Calculated properties

Compound; Space group; Case; Functional; Remark; Result
GaInNAs; Pmm2; -; MACE-MPA-0 (machine-learned potential); doubtful: it relaxed to a cell whose proportions differ from the given one's by over 8%; energy of formation -0.03 eV/atom
GaIn2Sc2N5; R-3m; -; HSE; -; volume 11.4 Å³/atom
ZrSnSe2Te2; Cm; (100) in-plane biaxial strain of -2.4%; HSE06+D3(BJ); -; computed band gap 0.00 eV
monoclinic ZrO2; P21/c; +4.5% shear strain between [100] and [010]; mBJ; -; mean electron mass 2.09 m_e
GaAg2CuLa4; R-3m; -; SevenNet-l3i5 (machine-learned potential); -; "elastic constant C44 12.70 GPa; Poisson's ratio (Hill average) 0.370; longitudinal speed of sound in a polycrystal 3.058 km/s; transverse speed of sound in a polycrystal 1.388 km/s; elastic Debye temperature 155.4 K"
BAl3As2P2; Pm; -; GGA-PBEsol; -; "transverse speed of sound in a polycrystal 3.944 km/s; elastic Debye temperature 488.3 K"
PtPdLaGe2; F222; F222-type ordering; MACE-MPA-0 (machine-learned potential); -; energy of formation -0.89 eV/atom
NiPt2Ta; I4/mmm; +3% strain along the [001] axis, no transverse cell relaxation; MACE-MPA-0 (machine-learned potential); -; "energy relative to the unstrained cell 15.55 meV/atom; uniaxial stress, positive in tension 10.96 GPa"